Computed values

VWN2 (Pmma, #51) was studied in optB88-vdW, where its density of states within about 0.2 eV of the Fermi energy equals 0.495 states/eV per atom.
Within revTPSS, K2TaBiO6 (P4/mmm) (at 4 GPa) (remark: doubtful) is found to have a density of states within about 0.2 eV of the Fermi energy of 0.082 states/eV per atom.
NbScSe2Te2 (P-6m2, #187) was studied in SCAN, where its density of states within about 0.2 eV of the Fermi energy equals 0.960 states/eV per atom.
IrCuAl6 (P-6m2) (at 2.5 GPa) was studied in revTPSS, where its density of states within about 0.2 eV of the Fermi energy equals 0.321 states/eV per atom.